r²SCAN gives In_Sn (next to 2 Ge and 2 Sn) in monoclinic Sn2Ge3 (space group C2) (1 out of 12) a density of states within about 0.4 eV of the Fermi level of 0.160 states/eV per atom.
GGA-PBEsol predicts that Cd_Zn in monoclinic AlZnCu4 (space group C2/m) (1 out of 6) (remark: doubtful) has a density of states within about 0.4 eV of the Fermi level of 0.266 states/eV per atom.